compound & symmetry & case & theory & remark & result & expt. \\
\hline
K4BeAs2 & R-3m & Se(As) defect, 1 out of 8 & DFT (PBEsol) & - & substitution energy -0.70 eV & - \\
Rb2TiF5 (010) surface & Immm & thickness t = 12.6 Å & DFT (LDA) & doubtful: it includes the strain energy of another functional's geometry & surface energy 0.54 J/m² & - \\
NbNi3 (0001) surface & P6_3/mmc & thickness t = 6.4 Å & DFT (r2SCAN) & - & work function 4.86 eV & - \\
Au5Cu3Sn8 & P3m1 & Au(i) (q = 0) defect, cell size N_atoms = 48 & DFT (PBEsol) & - & density of states within about 0.4 eV of the Fermi level 0.338 states/eV per atom & - \\
V4Co3Os & Im-3m & - & DFT (LDA) & - & energy of formation -0.11 eV per atom & - \\
Na2ZrF6 & P-31m & Na(i) (q = 0) defect, cell size N_atoms = 27 & DFT (PBEsol) & - & net spin moment of the cell 1 μB; largest spin moment on one atom 0.167 μB & - \\
MgSc2In & Pmmm & (110) surface, 10.3 Å film & DFT (r2SCAN) & - & density of states within about 0.2 eV of the Fermi level 1.205 states/eV per atom & - \\
orthorhombic Bi2Se3 & - & - & revTPSS & - & calculated band gap 1.06 eV & Bi2Se3 (tetradymite type, R-3m): band gap 0.28 eV \\
LaNi4Si2 (101) surface & I4/mcm & thickness t = 12.8 Å & hybrid DFT (HSE06) & - & density of states within about 0.2 eV of the Fermi level 0.443 states/eV per atom & - \\
LaAlO3 & Imma & - & DFT (r2SCAN) & - & mean electron mass 0.62 electron masses & - \\
ordered InP0.75Sb0.25 & P1 & - & AM05 & doubtful: the k-points may have missed a band edge, or a crossing of bands & calculated gap between filled and empty levels 0.145 eV & - \\
rhombohedral MoB2 & - & Zr(Mo) defect, 1 out of 8 & hybrid DFT (HSE06) & - & density of states within about 0.4 eV of the Fermi level 0.221 states/eV per atom & - \\
W2N3 & P6_3/mmc & - & r²SCAN+D3(BJ) & - & density of states within about 0.4 eV of the Fermi level 0.353 states/eV per atom & - \\
Ti2Ge & P4/nmm & - & DFT (r2SCAN) & - & lattice constant a 3.697 Å; lattice constant c 7.128 Å & - \\
TiVO4 & - & slab cut parallel to the (010) plane, thickness ≈ 8 Å, indexed as {100} in the underlying tetragonal cell & DFT (PBEsol) & - & largest spin moment on one atom 0.789 μB & - \\
CaZnGe & P63/mmc & neutral Zn-on-Ge antisite, 24-atom cell & DFT (LDA) & - & density of states within about 0.4 eV of the Fermi level 0.292 states/eV per atom & - \\
Ti4Pd4Zn (001) surface & I4/mmm & thickness t = 3.8 Å & DFT (r2SCAN) & - & surface energy 1.85 J/m² & - \\
CaAgCu4 & I-4m2 & - & DFT (PBEsol) & - & elastic constant C33 147.4 GPa; elastic constant C44 37.34 GPa; Poisson's ratio (Hill average) 0.346; longitudinal speed of sound in a polycrystal 4.487 km/s; transverse speed of sound in a polycrystal 2.175 km/s; elastic Debye temperature 297.6 K & - \\
BaBi3 (311) surface & Pm-3m & thickness t = 6.1 Å & HSE12s & doubtful: it includes the strain energy of another functional's geometry & surface energy 0.32 J/m² & - \\
HgZn3SSe3 & Cm & (010) surface, 6.0 Å film & DFT (PBEsol) & - & surface energy 0.38 J/m² & - \\
Zn3SiGe2P6 & C2 & - & MACE-MPA-0 (machine-learned potential) & - & energy of formation -0.24 eV per atom & - \\
Ir4SnPb3 & Imm2 & - & DFT (PBEsol) & - & density of states within about 0.4 eV of the Fermi level 0.530 states/eV per atom; energy of mixing from IrSn and IrPb in the P63/mmc structure 1.855 meV/atom & - \\
Sr3Pt7Au2 & C2/m & V(Pt) (q = 0) defect (6-fold site), 36-atom host supercell, chemical potentials taken from the elemental phases & DFT (r2SCAN) & - & defect formation energy 1.94 eV & - \\
MgPtIn & F-43m & (110) surface, 11.1 Å film & DFT (PBEsol) & - & work function 4.09 eV & - \\